Calculated properties

With HSE06, we obtain for a water molecule taken up intact or as two OH groups by a loosely packed amorphous InGaZnO₄ network of density 4.75 g/cm³ (Fermi level at the conduction band minimum, against water vapour) (remark: a learned potential made the glass; not checked against measurements, and a related check on crystals missed; without dispersion) a standard deviation over sites beside voids of the formation energy (charge 0, as two hydroxyls) of 0.41 eV and a standard deviation over sites beside voids of the formation energy (charge 0, as a whole molecule) of 0.22 eV.